formula, space group, system, functional, remark, result
rhombohedral Cr4BiSe8, #166, "Fe_Cr center (site 1 of 2), 1 in 8", HSE06, -, cell spin magnetic moment 24.87 μB; maximum local spin moment 3.821 μB
tetragonal Pb3SnSe4, #139, "(100) facet, 15.2 Å film", r2SCAN, -, EA 3.66 eV
trigonal Nb3TeI7, #156, "freestanding sheet, 3 layers", HSE12s, doubtful, EA 3.90 eV
orthorhombic Hf2ZrTiN2, #38, "(010) facet, 3.7 Å film", HSE06, -, electronic DOS in a window of about ±0.2 eV centered on the Fermi energy 0.664 states/eV per atom
Ti2TaRu6Al3, P-3m1, -, PBEsol, -, computed band gap Eg 0.00 eV
Hf2V3Pt, R-3m, "neutral Pt-on-V antisite, 24-atom cell, from the pure elements", PET-MAD-S 1.6 (machine-learned potential), -, energy of formation -2.15 eV
triclinic PtAgCu8Al2, #1, "Li_Ag center, 1 in 4", r2SCAN, -, electronic DOS in a window of about ±0.4 eV centered on the Fermi energy 0.267 states/eV per atom
CaIr2B2, -, "(010) film, about 9 Å thick, with Sr for the outermost Ca", HSE06, -, electron work function 4.05 eV
orthorhombic Cu3BiSe4, #31, "Cd_Cu center (site 1 of 2), 1 in 12", r2SCAN, -, electronic DOS in a window of about ±0.4 eV centered on the Fermi energy 0.602 states/eV per atom
cubic perovskite strontium nickelate, -, "Zn_Ni center, 1 in 8", PBEsol+DMFT, -, maximum dynamically screened moment of a d shell in the paramagnetic state 0.100 μB; highest instantaneous on-site magnetic moment of the d electrons 1.213 μB
tetragonal Cs3GeF7, #127, "Sb_Ge center, 1 in 4", LDA, -, cell spin magnetic moment 1 μB; maximum local spin moment 0.603 μB
Pb2SnSe3, P2/m, -, PBEsol, -, length of lattice vector a 6.060 Å; b 6.037 Å; unit cell dimension c 9.558 Å